Simulation summary

Task: estimate the r2SCAN+rVV10 result for tetragonal Bi3Ba6O2 (I4/mmm).
Answer: density 6.16 g/cm³, energy above competing phases 63 meV/atom, cohesive energy 4.18 eV/atom and states at Fermi level 0.54 per eV per atom

Task: estimate the r²SCAN result for trigonal Zr3C2Te (P-3m1).
Answer: density 7.10 g/cm³, energy above competing phases 55 meV/atom, cohesive energy 6.74 eV/atom and states at Fermi level 0.31 per eV per atom

Q: What does r²SCAN give for tetragonal hafnium germanate (HfGeO4) (I41md)?
A: The density is 7.94 g/cm³, the energy above competing phases is 136 meV/atom and the cohesive energy is 6.29 eV/atom.

Q: What does r2SCAN+U give for Ba2CuO3 (Immm)?
A: The density is 6.27 g/cm³ and the energy above competing phases is -24 meV/atom.

Q: What does r²SCAN give for tetragonal BiLa3O3 (P42/mnm)?
A: The density is 7.06 g/cm³, the energy above competing phases is 17 meV/atom and the cohesive energy is 6.24 eV/atom.

Q: What does r²SCAN give for Ti2Ir4CuGa (P4/mmm)?
A: The density is 14.82 g/cm³, the energy above competing phases is 19 meV/atom, the cohesive energy is 6.31 eV/atom and the states at Fermi level is 0.12 per eV per atom.

Task: estimate the r²SCAN result for LiMgZn2GaO5 (P21).
Answer: density 4.54 g/cm³, energy above competing phases 24 meV/atom and cohesive energy 4.42 eV/atom

Q: What does r²SCAN give for Ba2HfS5 (P2)?
A: The density is 4.63 g/cm³, the energy above competing phases is 56 meV/atom and the cohesive energy is 5.06 eV/atom.

Task: estimate the GGA-PBEsol result for Hf3Zr4Pd4 (P4/nmm).
Answer: density 10.59 g/cm³, energy above competing phases 15 meV/atom and states at Fermi level 0.60 per eV per atom

Task: estimate the r²SCAN result for TiV2N3 (C2/m).
Answer: density 5.77 g/cm³, energy above competing phases 55 meV/atom, cohesive energy 6.23 eV/atom and states at Fermi level 0.26 per eV per atom

Task: estimate the r²SCAN result for ScFe2 (Fd-3m).
Answer: density 5.96 g/cm³, energy above competing phases -76 meV/atom, cohesive energy 4.62 eV/atom and states at Fermi level 0.63 per eV per atom

Q: What does r²SCAN give for rhombohedral Zr5Li2O2 (R3m)?
A: The density is 5.82 g/cm³, the energy above competing phases is 130 meV/atom, the cohesive energy is 5.35 eV/atom and the states at Fermi level is 0.39 per eV per atom.

Q: What does r²SCAN give for HfTi4N5 (P63/mmc)?
A: The density is 7.38 g/cm³, the energy above competing phases is 29 meV/atom, the cohesive energy is 6.81 eV/atom and the states at Fermi level is 0.40 per eV per atom.

Q: What does r²SCAN give for triclinic Ti2Hf5Sc2N10 (P-1)?
A: The density is 9.22 g/cm³, the energy above competing phases is 36 meV/atom, the cohesive energy is 7.09 eV/atom and the states at Fermi level is 0.24 per eV per atom.

Task: estimate the r2SCAN+rVV10 result for monoclinic In3SbSe3 (Pm).
Answer: density 5.23 g/cm³, energy above competing phases 72 meV/atom and cohesive energy 3.18 eV/atom

Task: estimate the r²SCAN result for MgHfN2 (R-3m).
Answer: density 8.54 g/cm³ and cohesive energy 6.08 eV/atom